Calculated properties

Q: What does r²SCAN give for Ba2LaNbO6 [I4/m] (-0.8% uniaxial strain along [100]) (remark: without LO-TO splitting)?
A: The highest optical phonon frequency at Γ is 769 cm^-1.

Q: What does PET-OMAD-S (machine-learned potential) give for intermetallic Nb6PdRh [Pm-3, #200]?
A: The vt (polycrystal) is 2.750 km/s and the Debye characteristic temperature from elastic data is 358.2 K.

Task: estimate the OFR2 result for intermetallic MoPt2 [Immm, #71] (biaxial ε∥ = -0.8%, (100) plane).
Answer: density of states within about 0.2 eV of the Fermi energy 0.615 states/eV per atom, avg. Fermi velocity vF 5.271 10⁵ m/s, energy difference ΔE with respect to the unstrained lattice 3.534 meV/atom and average in-plane stress (σxx + σyy)/2 (tensile > 0) -4.640 GPa

Q: What does MACE-MPA-0 (machine-learned potential) give for Z phase (CrNNb) (-2% [001] uniaxial strain)?
A: The energy difference ΔE with respect to the unstrained lattice is 3.131 meV/atom and the uniaxial stress (+ tensile, − compressive) is -4.986 GPa.